Calculated properties

At the HSE06+D3(BJ) level, Ge1 Nb4 Se4 Si3 (space group I-42m) (remark: doubtful: it includes the strain energy of another functional's geometry) shows a formation energy of -0.7 eV/atom.
At the PBEsol+SOC level, PtAu (space group R-3m) (on the lattice of PtPd) shows a calculated band gap of 0.0 eV. As measured, unstrained Au0.5Pt0.5 (alloy) has a band gap of 0 eV (metallic, no gap).
According to HSE06 hybrid DFT, WPt (space group P4/nmm) has a bulk modulus of 299 GPa.
At the r2SCAN meta-GGA level, L12 niobium trialuminide shows a density of states within about 0.2 eV of the Fermi level of 0.501 states/eV per atom, a mean Fermi velocity of 5.578 10⁵ m/s, a Drude plasma energy (mean over directions) of 5.727 eV and a resistivity times mean free path, ρλ (mean over directions) of 9.868 10⁻¹⁶ Ω m².
According to HSE06 hybrid DFT, Pt2Rh3Al5 (space group P4/mmm) has a calculated band gap of 0.0 eV.
At the r2SCAN meta-GGA level, C4 Nb1 Si2 W1 (space group P3m1) shows a volume of 12 Å³/atom.
At the DFT (PBEsol) level, Ag1 Bi1 Br8 Cr2 (space group I422) (remark: not the ground state) shows a volume of 27 Å³/atom.
At the DFT-LDA level, Nb1 Ta1 W4 (space group Cmmm) shows a density of states within about 0.2 eV of the Fermi level of 0.395 states/eV per atom.
According to r2SCAN+D3(BJ), In3Al2As2P3 (space group Imm2) has a formation energy of -0.5 eV/atom.
According to HSE06 hybrid DFT, Al1 Ga5 P1 Sb5 (space group P3m1) (in the Ga5AlPAs5 lattice) has a density of states within about 0.4 eV of the Fermi level of 0.024 states/eV per atom.
At the HSEsol level, B1 N2 Sb1 (space group P-4m2) (in the AlBN2 lattice) shows a calculated band gap of 0.0 eV.
At the DFT (PBEsol) level, Hf2 N4 V1 Zr1 (space group Pmmm) shows a lowest optical phonon at the zone centre (negative if imaginary) of 119.6 cm⁻¹.